Computed values

| crystal | system | theory | remark | result |
|---|---|---|---|---|
| H atom in an interstitial position near the boundary between monoclinic HfO2(001) and amorphous SiO2 | distance to interface 1 = 0.5 Å, in a-SiO2, CN(O) = 1 at q = +1, CN(Hf) = 2 at q = -1 | HISS | one site in one model; shallow levels aren't counted; its depth differs with its charge | favored charge state at E_F = E_V of monoclinic HfO2 1 e; lowest-energy charge state with E_F at the CBM of monoclinic HfO2 -1 e |
| adsorbed CH3CHC on Al-terminated RuAl(100) | - | rev-vdW-DF2 | - | shortest adsorbate-to-substrate C–Al bond distance 1.94 Å; shortest adsorbate-to-substrate C–Ru bond distance 2.20 Å; longest C–C bond in the adsorbed species 1.51 Å; length of the longest C-H bond within the adsorbed species 1.11 Å |
| non-crystalline SiO2 with an areal fluorine density of 4.1 atoms nm⁻² | reaction F* + HfCp(NMe2)3 → NMe2* + Hf(C5H5)F(NMe2)2 (HfCp(NMe2)3 = (cyclopentadienyl)tris(dimethylamido)hafnium), 1.45 nm² surface unit cell, gas-phase pressure of 10 Pa | transition-state theory on HSE06-D3(BJ)//r2SCAN+rVV10 | r2SCAN+rVV10 missed its lab check on sticking probabilities; a higher saddle may lie on the way; a lower path may exist; one patch of a glass that a learned potential made; the slab has a lower form | log10 of the net rate per site in s⁻¹ at 150 °C, ignoring competing reactions 4.0; log10 of the net rate per site in s⁻¹ at 250 °C, ignoring competing reactions 3.0; log10 of the net rate per site in s⁻¹ at 350 °C, ignoring competing reactions 1.8; log10 of the net rate per site in s⁻¹ at 450 °C, ignoring competing reactions 1.0 |
| amorphous Si3N4 with 4.3 NH2 and 4.3 NH per nm² | reaction [C4H7O2]* + Ru(tmm)(CO)3 → [C4H7O2]Ru(tmm)(CO)2* + CO (Ru(tmm)(CO)3 = tricarbonyl(trimethylenemethane)ruthenium) at a full inhibitor layer of butanoic acid (bound by nPrCOOH + NH2* → C4H7O2* + NH3; 4.3 per nm²), less one molecule per cell,, 1.16 nm² cell, gas at 10 Pa | transition-state theory on HSE06-D3(BJ)//r2SCAN+rVV10 | not checked against measurements; an unconfirmed saddle; its edge-sharing tetrahedra may be unusually reactive; one patch of a glass that a learned potential made; the slab has a lower form; with estimated vibrations | k_B T² d ln k/dT for the reaction from the adsorbed state at 250 °C 2.22 eV; log10 of the rate constant from the adsorbed state in s⁻¹ at 250 °C -7.9; common logarithm of the rate coefficient for the reverse process (per second) at 250 °C 9.7; lg of the reactive collision probability at the surface at 250 °C -20.7 |